Calculations on a Si atom (in SiH2; bonded to 2 H, and to 2 Si and 2 Ti of the surface) of reacted SiH3Cl (split into SiH3 (on Si and Ti) and Cl (on Ti)) on bare C54-TiSi2(001) (coverage 0.64 per nm²) with r2SCAN on r2SCAN+rVV10 geometries (remark: the thin slab distorts; the surface is metastable, as it has a lower form; other products may be lower) yield a net Bader charge of the silicon atom in the ground state of 1.36 e, a final-state Bader charge of Si, including the core-hole charge of -0.10 e and an adsorbate's uptake of Bader electrons in response to core ionisation (overstates the charge transfer) of 1.93. With r2SCAN molecular dynamics, we obtain for the recoil ejection of F from the surface of initially bare diamond(100), with symmetric dimers (2×1), then modified (added F: 7.9 per nm²) (kick along the outward normal to the F atom, which has 1 F-C bond to the surface and is outermost, 1.01 nm² cell at 0 K, one trajectory after a recoil of 5.645 eV) a surface-normal KE of F (t = 7.58 fs) of 3.79 eV, a surface-normal KE of F (t = 17.68 fs) of 1.75 eV, a surface-normal KE of F (t = 32.22 fs) of 0.83 eV and a surface-normal KE of F (t = 50.41 fs) of 0.53 eV. With collision-limit rate theory on PW6B95-D3(BJ)//ωB97X-D3(BJ), we obtain for the metathesis reaction TiH₂I₂ + AlH₃ → TiH₃I + AlH₂I in the gas phase (remark: not checked against measurements; no saddle was found, and the real rate may be far lower; the pair may be trapped as a complex) a log10 of an upper limit on the rate constant (cm³ molecule⁻¹ s⁻¹) at 100 °C in the high-pressure limit of -15.7, a log10 of an upper limit on the rate constant (cm³ molecule⁻¹ s⁻¹) at 200 °C in the high-pressure limit of -14.2, a log10 of an upper limit on the rate constant (cm³ molecule⁻¹ s⁻¹) at 300 °C in the high-pressure limit of -13.2 and a log10 of an upper limit on the rate constant (cm³ molecule⁻¹ s⁻¹) at 400 °C in the high-pressure limit of -12.4. With rev-vdW-DF2, we obtain for an ordered monolayer of the alkene C8H3F5 (Ge-H* + R-CH=CH2 → Ge-CH2CH2R*, R = pentafluorophenyl) on (2×1)-reconstructed Ge(100) surface with each dimer atom capped by a single H (3.13 molecules per nm², 2 per cell) (remark: this kind of calculation missed its lab check) a monolayer height, measured from the uncoated surface's highest atom to the molecules' highest atom with H omitted of 7.2 angstrom. With r2SCAN+rVV10, we obtain for an S atom (bonded to H and C, and to Al of the surface; accepting an H bond from O, donating an H bond to O) of intact adsorbed EtSH on Al₂O₃(1-102) (α phase, hydroxylated, terminal OH: 4.1 nm⁻², bridging OH: 4.1 nm⁻²) (coverage 0.82 per nm²) (remark: at best metastable, as a reacted form is lower) a d(S–H) of 1.46 angstrom, a d(S–C) of 1.83 angstrom, a sulfur–aluminum bond distance to the surface of 2.44 angstrom, a H···acceptor distance of the hydrogen bond accepted from O of 2.40 angstrom, a donated H-bond length (H···O) of 1.43 angstrom and a vertical distance above the highest heavy atom of the adsorbate-free surface of 0.7 angstrom. With HSE06 on r2SCAN geometries, we obtain for an O atom (bonded to 1 In and 2 Zn; 3.01 Å from the defect) at an O vacancy (charge 0; the missing O was bonded to 2 In, 1 Ga and 1 Zn; nearest metals In at 1.8 Å, Zn at 1.9 Å, In at 2.3 Å, Zn at 3.2 Å and Ga at 3.2 Å) in amorphous In-Ga-Zn oxide (In:Ga:Zn = 1:3:2) (remark: such values missed their lab check; a learned potential made the glass; includes a lasting rearrangement of the glass) a C_Q (e²qQ/h) of ¹⁷O of 6.00 MHz. Calculations on sulfur diffusing interstitially in TaN (tantalum mononitride) [P-62m] (at rest S takes a site of N and pushes that atom out, in the fastest direction, along [001], under 1 bar each of H2S and H2, as if the solution stayed dilute and no compound formed) with r2SCAN + harmonic transition-state theory (remark: not checked against measurements; the small cell strains the interstitial, raising its energy; the small cell strains the saddle, raising its energy; one saddle of the network is mostly a move of host atoms, with an assumed prefactor; a lower path may have been missed) yield a base-10 logarithm of the permeability in atoms per meter per second at 100 °C of -107.0, a base-10 logarithm of the permeability in atoms per meter per second at 400 °C of -50.8 and a base-10 logarithm of the permeability in atoms per meter per second at 800 °C of -24.7. With GGA-PBEsol, we obtain for Co (cobalt metal) [P6₃/mmc] (in shear on (11-20) along [0001], other stresses relaxed) a ρv² of the slowest elastic wave under 10.5% shear strain of 18.7 GPa. Calculations on the aqueous conversion of [Pb(C2H3N3)2(H2O)3]²⁺ (roughly square pyramidal, singlet, ligand bound by 2 ring N, protonated at ring N ×2) to [Pb(C2H3N3)2(H2O)]²⁺ (trigonal pyramidal, singlet, ligand bound by 2 ring N, protonated at ring N ×2) (balanced by liquid water; ligand, in any protonation state: 1,2,4-triazole) with PBE0-D3(BJ)/SMD//B3LYP-D4 with no outer waters (remark: not checked against measurements) yield a standard ΔG at 25 °C of -5.8 kJ/mol. Calculations on the niobium-vacancy pair (Nb_Hf–V_O) in monoclinic hafnium dioxide (charge 0, spin 1/2, on the O site with 4 Hf at a mean 2.20 Å, about C1 symmetry, nucleus: O with 1 Nb at 2.04 Å and 2 Hf at 2.05 to 2.11 Å, 2.04 Å from the atom with the most spin) with r2SCAN on HSE06 geometries (remark: the sign means little, as η is near 1) yield a ¹⁷O CQ of 1.43 MHz. Calculations on the gas-phase protolysis Ti(N(CH₃)₂)4 + H₂O₂ → Ti(N(CH₃)₂)3(OOH) + HN(CH₃)₂ with ωB97X-D3(BJ) yield a length of the newly formed Ti–O bond in the first product of 1.90 angstrom, a Mayer bond index for the Ti-O bond formed in the first product of 1.13, a Hirshfeld charge of Ti in the first product of 0.49 e, a H-N bond length in the second product (bond formed by the reaction) of 1.01 angstrom and a Mayer bond order (MBO) of the newly formed H–N bond in the second product of 0.98. Calculations on the system of one H atom and a single unsupported 1H-WS₂ sheet without defects with HSE06-D3(BJ) on r2SCAN+rVV10 geometries (remark: r2SCAN+rVV10 missed the one such barrier measured; bonds of the sheet break open; the atom probably desorbs more easily than it passes; partly strain, at r2SCAN+rVV10's lattice constant) yield an energy barrier from its landing spot through the sheet to the opposite side of 1.04 eV. With r2SCAN-D4 on a saddle from the learned potential OrbMol-v2, we obtain for the gas-phase ligand exchange Ir(EtCp)(CO)2 + AlH3 → IrH(CO)2 + AlH2(EtCp) (remark: not checked against measurements; DFT didn't confirm this saddle) a TS electronic energy relative to the isolated reactants (singlet surface, step 2 of 2) of -66.8 kJ/mol. Calculations on the first transition state in the aqueous cleavage of the Ge-O bond of Ge(OGeH3)2(OH)-OGeH3 (a cluster model of GeO2) by water (3 further explicit waters, in pure water, associative path; at this point: Ge-O forms and 2 H transfers) with B3LYP-D4/C-PCM yield a Ge–O_LG distance (LG: leaving group) of 1.813 angstrom, an imaginary frequency (absolute value) of 606 cm^-1, a length of the forming Ge–O bond of 1.906 angstrom and a ∠(incoming group···central atom–leaving group) of 90 degrees. Calculations on an O atom (neighbours Ga at 1.83 Å (which has 5 O), Zn at 1.90 Å (4 O), Zn at 1.91 Å (4 O)) in a-InGaZnO₄ at a low density of 5.53 g/cm³ (defect-free, quenched sample 7, 1 eV broadening, energy scale calibrated to ZnO's measured peak) with r2SCAN with half a core hole (remark: not checked against measurements; a learned potential made the glass) yield an O K-edge XANES peak height (absolute cross section, peak 1 of 3) of 1.09 Mb, an O K-edge absorption cross section at the 2nd of 3 peaks of 0.99 Mb and a σ_peak (O K-edge XAS, peak 3 of 3) of 0.77 Mb. With rev-vdW-DF2, we obtain for atomic O on acac-precovered Mo(110) (1.7 acac/nm²) (1.75 nm² cell, acac: acetylacetonate) (remark: this method missed its lab check on clean surfaces; the search may have missed a lower arrangement of the layer; the clean surface's cell may differ in width) a ΔE_ads relative to the clean surface (positive = weaker adsorption) of -0.07 eV.